First-principles data

Hf8C3N4 [C2/m] by r2SCAN meta-GGA -> stiffness coefficient c46 0.7 GPa